DFT results

a Si vacancy near the interface of SiO2 on 4H-SiC(11-20) (3.8 Å into the 4H-SiC from interface 2, at a site bonded to 4 C) was studied in DFT-HSE06 (remark: one site in one model; the defect moves or rebonds away from this site; this method missed its lab check), where its Fermi level above the amorphous SiO$_2$ VBM at which charge states +1 and 0 have equal formation energy equals 4.16 eV, its (+1/0) charge transition level below the CBM of amorphous SiO$_2$ equals 3.31 eV, its thermodynamic charge-state transition energy (0/-1) measured from the valence band top of 4H-SiC equals 2.07 eV, its depth of the 0/-1 charge transition level below the conduction band edge of 4H-SiC equals 1.06 eV, its Fermi level above the amorphous SiO$_2$ VBM at which charge states 0 and -1 have equal formation energy equals 4.19 eV and its (0/-1) charge transition level below the CBM of amorphous SiO$_2$ equals 3.28 eV.

Within DFT-HSE06, an N vacancy near the interface of SiO2 on Si3N4 (2.4 Å into the amorphous Si3N4 from interface 2, at a site bonded to 3 Si) (remark: one site in one model; this method missed its lab check) is found to have a Fermi level above the amorphous SiO$_2$ VBM at which charge states 0 and -1 have equal formation energy of 5.04 eV and a (0/-1) charge transition level below the CBM of amorphous SiO$_2$ of 2.43 eV.